Simulation summary

[HSE] Bi2Mo3O12 (space group Pbcn): calculated smallest direct gap = 4.43 eV, calculated E_g (with SOC) = 3.59 eV [experiment: Bi2Mo3O12 (P21/c): band gap 2.88 eV]